Simulation summary

DFT (r2SCAN) gives Ti3C2P2 (P-3m1) a crystal density of 4.34 g/cm^3, a formation energy with respect to competing phases of 189 meV per atom, a cohesive energy of the solid of 5.99 eV/atom and a density of states at the Fermi level of 0.31 per eV per atom.